Q: What does r2SCAN give for MoCr4Zn (F-43m)?
A: The theoretical density is 8.136 g/cm3, the mean nearest-neighbour distance is 2.491 Å, the lattice parameter along the a axis is 6.705 Å and the mean Zn-site bond distance (CN = 16) is 2.809 Å.

Task: estimate the rVV10 result for PbS3Sn2 (I4/mmm).
Answer: theoretical density 5.706 g/cm3, mean nearest-neighbour distance 2.927 Å, lattice parameter along the a axis 4.203 Å, unit cell dimension c 17.82 Å and mean Pb-site bond distance (CN = 6) 2.988 Å

Task: estimate the HSE06 result for HfTi2Pt4Sb4 (Ama2).
Answer: theoretical density 10.81 g/cm3, mean nearest-neighbour distance 2.622 Å, lattice parameter along the a axis 8.801 Å, cell parameter along the b axis 8.800 Å and unit cell dimension c 12.23 Å

Task: estimate the r2SCAN result for CsHMoN2O9 (P2_1/c).
Answer: theoretical density 2.967 g/cm3, mean nearest-neighbour distance 1.463 Å, lattice parameter along the a axis 5.801 Å, cell parameter along the b axis 14.24 Å, unit cell dimension c 11.87 Å and lattice parameter β (conventional cell) 113.5 degrees

Q: What does r2SCAN give for Ga4Nb3Ti (Pmm2)?
A: The theoretical density is 7.670 g/cm3, the mean nearest-neighbour distance is 2.542 Å, the lattice parameter along the a axis is 3.529 Å, the cell parameter along the b axis is 3.746 Å, the unit cell dimension c is 9.917 Å and the mean Ga-site bond distance (CN = 2) is 2.448 Å.

Task: estimate the PBEsol result for CrCo (Pm-3m) (remark: doubtful).
Answer: theoretical density 8.322 g/cm3, mean nearest-neighbour distance 2.432 Å, lattice parameter along the a axis 2.808 Å and mean Co-site bond distance (CN = 8) 2.432 Å

Q: What does PBEsol give for InZr2 (Cmcm)?
A: The theoretical density is 7.577 g/cm3, the mean nearest-neighbour distance is 3.042 Å, the lattice parameter along the a axis is 3.264 Å, the cell parameter along the b axis is 15.64 Å, the unit cell dimension c is 5.105 Å and the mean Zr-site bond distance (CN = 12) is 3.142 Å.

Task: estimate the HSE06 result for Ag2SSe3SiZn (Cm) (Cm order with 50% unlike pairs).
Answer: theoretical density 5.086 g/cm3, mean nearest-neighbour distance 2.336 Å, lattice parameter along the a axis 10.88 Å, cell parameter along the b axis 8.276 Å, unit cell dimension c 8.383 Å and lattice parameter β (conventional cell) 90.68 degrees

Q: What does r2SCAN give for Ti3V2 (R-3m)?
A: The theoretical density is 5.223 g/cm3, the mean nearest-neighbour distance is 2.527 Å, the lattice parameter along the a axis is 4.529 Å, the unit cell dimension c is 13.18 Å and the mean V-site bond distance (CN = 8) is 2.679 Å.

Q: What does r2SCAN+rVV10 give for Cl2CrO2Tl (Pmm2) (spins alternating (010) planes)?
A: The theoretical density is 5.481 g/cm3 and the mean nearest-neighbour distance is 2.196 Å.

Q: What does r2SCAN give for Ca4CdNi4 (C2/m)?
A: The theoretical density is 4.456 g/cm3, the mean nearest-neighbour distance is 2.610 Å, the lattice parameter along the a axis is 10.30 Å, the cell parameter along the b axis is 4.293 Å, the unit cell dimension c is 9.048 Å and the lattice parameter β (conventional cell) is 109.1 degrees.

Q: What does r2SCAN give for Ge3Li4Sr (P4/mmm)?
A: The theoretical density is 3.315 g/cm3, the mean nearest-neighbour distance is 2.657 Å, the lattice parameter along the a axis is 4.393 Å and the mean Li-site bond distance (CN = 4) is 2.703 Å.

Task: estimate the r2SCAN result for Al2C3Ta5 (R-3m).
Answer: theoretical density 12.09 g/cm3, mean nearest-neighbour distance 2.320 Å, lattice parameter along the a axis 3.086 Å, unit cell dimension c 49.72 Å and mean first-shell distance ⟨R⟩ for the Ta site 2.193 Å

Q: What does PBEsol give for Cd2TiZn (P4/mmm)?
A: The theoretical density is 8.022 g/cm3, the mean nearest-neighbour distance is 2.881 Å, the lattice parameter along the a axis is 4.074 Å, the unit cell dimension c is 4.216 Å and the mean Cd-site bond distance (CN = 12) is 2.915 Å.

Task: estimate the PBEsol result for L12 AlCu3.
Answer: theoretical density 7.516 g/cm3, mean nearest-neighbour distance 2.571 Å, lattice parameter along the a axis 3.636 Å and mean Cu-site bond distance (CN = 12) 2.571 Å

Task: estimate the r2SCAN result for Ag3Rh2Sc3 (P-62m).
Answer: theoretical density 7.581 g/cm3, mean nearest-neighbour distance 2.751 Å, lattice parameter along the a axis 7.262 Å, unit cell dimension c 3.186 Å and mean Rh-site bond distance (CN = 9) 2.763 Å

Task: estimate the r2SCAN result for CoMn5 (Amm2).
Answer: theoretical density 8.973 g/cm3, mean nearest-neighbour distance 2.415 Å, lattice parameter along the a axis 3.930 Å, cell parameter along the b axis 2.444 Å, unit cell dimension c 12.85 Å and mean Co-site bond distance (CN = 12) 2.438 Å

Q: What does r2SCAN give for Ag2LiSe4Ta (C2)?
A: The theoretical density is 5.510 g/cm3, the mean nearest-neighbour distance is 2.483 Å, the lattice parameter along the a axis is 11.65 Å, the cell parameter along the b axis is 12.12 Å, the unit cell dimension c is 7.986 Å and the lattice parameter β (conventional cell) is 129.8 degrees.

Task: estimate the r2SCAN result for Ag2Ba2SeTe2 (C2/m).
Answer: theoretical density 5.738 g/cm3, mean nearest-neighbour distance 2.874 Å, lattice parameter along the a axis 15.17 Å, cell parameter along the b axis 4.775 Å, unit cell dimension c 7.052 Å and lattice parameter β (conventional cell) 110.9 degrees

Q: What does r2SCAN give for KMn3O6 (C2/m)?
A: The theoretical density is 3.710 g/cm3, the mean nearest-neighbour distance is 1.999 Å, the lattice parameter along the a axis is 4.919 Å, the cell parameter along the b axis is 8.510 Å, the unit cell dimension c is 6.617 Å and the lattice parameter β (conventional cell) is 104.2 degrees.

Q: What does r2SCAN give for AuGaPd2 (P4_2/mmc)?
A: The theoretical density is 12.87 g/cm3, the mean nearest-neighbour distance is 2.657 Å, the lattice parameter along the a axis is 6.563 Å, the unit cell dimension c is 5.745 Å and the mean Ga-site bond distance (CN = 14) is 2.867 Å.

Task: estimate the HSE06 result for Be4Mg2Se3Te3 (P3m1).
Answer: theoretical density 4.277 g/cm3, mean nearest-neighbour distance 2.376 Å, lattice parameter along the a axis 3.979 Å, unit cell dimension c 19.95 Å and mean Mg-site bond distance (CN = 4) 2.608 Å

Task: estimate the PBEsol result for RhZr3 (Pm-3n).
Answer: theoretical density 8.115 g/cm3, mean nearest-neighbour distance 2.760 Å, lattice parameter along the a axis 5.361 Å and mean Zr-site bond distance (CN = 14) 3.115 Å
Measurements on RhZr3 (amorphous) find a density of 7.56 g/cm³ (melt-spun metallic glass, nominal composition).

Task: estimate the r2SCAN+rVV10 result for SSeV (P6_3mc) (remark: not the ground state; doubtful).
Answer: theoretical density 4.814 g/cm3, mean nearest-neighbour distance 2.384 Å, lattice parameter along the a axis 3.258 Å, unit cell dimension c 12.16 Å and mean V-site bond distance (CN = 6) 2.407 Å

Q: What does r2SCAN+D3(BJ) give for CdGa2O6Si (P-6m2)?
A: The theoretical density is 5.433 g/cm3, the mean nearest-neighbour distance is 1.864 Å, the lattice parameter along the a axis is 3.285 Å, the unit cell dimension c is 12.29 Å and the mean Cd-site bond distance (CN = 3) is 1.897 Å.

Task: estimate the PBEsol result for Ge2Ni (C2/m).
Answer: theoretical density 7.629 g/cm3, mean nearest-neighbour distance 2.422 Å, lattice parameter along the a axis 8.331 Å, cell parameter along the b axis 3.634 Å, unit cell dimension c 6.892 Å and lattice parameter β (conventional cell) 121.7 degrees

Task: estimate the r2SCAN result for AgHg2Mg4Rh (R-3m).
Answer: theoretical density 8.204 g/cm3, mean nearest-neighbour distance 2.782 Å, lattice parameter along the a axis 4.658 Å, unit cell dimension c 22.92 Å and mean Hg-site bond distance (CN = 14) 3.046 Å

Task: estimate the r2SCAN result for ordered Cd0.8Hg0.2O (I4/m).
Answer: theoretical density 9.011 g/cm3, mean nearest-neighbour distance 2.336 Å, lattice parameter along the a axis 7.544 Å, unit cell dimension c 4.730 Å and mean Hg-site bond distance (CN = 5) 2.423 Å

Task: estimate the r2SCAN result for Ga5Hf3 (Pmmm).
Answer: theoretical density 10.50 g/cm3, mean nearest-neighbour distance 2.795 Å, lattice parameter along the a axis 3.935 Å, cell parameter along the b axis 4.130 Å, unit cell dimension c 8.600 Å and mean Hf-site bond distance (CN = 12) 2.930 Å

Q: What does r2SCAN+D3(BJ) give for C4H4AlI3N2 (P-1)?
A: The theoretical density is 2.970 g/cm3, the mean nearest-neighbour distance is 1.489 Å, the lattice parameter along the a axis is 7.196 Å, the cell parameter along the b axis is 9.357 Å, the unit cell dimension c is 9.435 Å and the mean first-shell distance ⟨R⟩ for the Al site is 1.972 Å.

Task: estimate the rVV10 result for Mo2ZrSnS8 (Amm2).
Answer: theoretical density 4.331 g/cm3, mean nearest-neighbour distance 2.492 Å, lattice parameter along the a axis 12.10 Å, cell parameter along the b axis 7.040 Å, unit cell dimension c 11.85 Å and mean Zr-site bond distance (CN = 6) 2.592 Å

Task: estimate the r2SCAN result for TiPt6Ge6 (P6/mmm).
Answer: theoretical density 12.68 g/cm3, mean nearest-neighbour distance 2.568 Å, lattice parameter along the a axis 5.635 Å, unit cell dimension c 7.879 Å and mean Pt-site bond distance (CN = 10) 2.728 Å